Calculated properties

Compound	Symmetry	Method	Result
Al₂Ru₃Si₃	#2	r²SCAN	band gap pressure coefficient 2.7 meV/GPa; computed band gap volume deformation potential -0.53 eV; computed dE_g^dir/d ln V -0.53 eV; B 198 GPa
PtNiCaO₄	#74	r2SCAN+U	band gap pressure coefficient -0.3 meV/GPa; computed band gap volume deformation potential 0.05 eV; computed dE_g^dir/d ln V 0.78 eV; d ln μ/d ln V of the magnetic moment μ 0.00; B 144 GPa
TaAlCa₂O₆	#87	r²SCAN	band gap pressure coefficient 14.7 meV/GPa; computed band gap volume deformation potential -2.78 eV; computed dE_g^dir/d ln V -2.99 eV; B 189 GPa
Hg₅CsCl₁₁	#12	r2SCAN+rVV10	band gap pressure coefficient -73.2 meV/GPa; computed band gap volume deformation potential 1.16 eV; B 15.9 GPa
C₁₀H₁₂CuN₂O₈S₂	#14	r2SCAN+rVV10	band gap pressure coefficient -8.9 meV/GPa; computed band gap volume deformation potential 0.18 eV; computed dE_g^dir/d ln V 0.40 eV; B 19.8 GPa
Ba₂P₃	#14	r2SCAN+rVV10	band gap pressure coefficient -49.4 meV/GPa; computed band gap volume deformation potential 1.91 eV; computed dE_g^dir/d ln V 1.17 eV; B 38.8 GPa
C₆H₅BrN₂	#14	r2SCAN+rVV10	band gap pressure coefficient 41.6 meV/GPa; computed band gap volume deformation potential -0.53 eV; computed dE_g^dir/d ln V -0.53 eV; B 12.7 GPa
Be₂SrK₂F₈	#166	r²SCAN	band gap pressure coefficient 117 meV/GPa; computed band gap volume deformation potential -5.81 eV; computed dE_g^dir/d ln V -5.79 eV; B 49.6 GPa
Fe4Te3S	P4mm	r2SCAN+rVV10	band gap pressure coefficient -71.5 meV/GPa; computed band gap volume deformation potential 1.68 eV; computed dE_g^dir/d ln V 1.67 eV; d ln μ/d ln V of the magnetic moment μ 0.22; B 23.5 GPa
Ca2YSbO6	R-3	r²SCAN	band gap pressure coefficient 64.6 meV/GPa; computed band gap volume deformation potential -9.08 eV; computed dE_g^dir/d ln V -8.43 eV; B 141 GPa
Ba2SrSnS4	Imma	r2SCAN+rVV10	band gap pressure coefficient -107 meV/GPa; computed band gap volume deformation potential 5.52 eV; computed dE_g^dir/d ln V 1.66 eV; B 51.5 GPa
Sn₅MnSe₆	#12	r2SCAN+rVV10	band gap pressure coefficient -61.4 meV/GPa; computed band gap volume deformation potential 3.18 eV; computed dE_g^dir/d ln V 3.34 eV; d ln μ/d ln V of the magnetic moment μ 0.11; B 51.8 GPa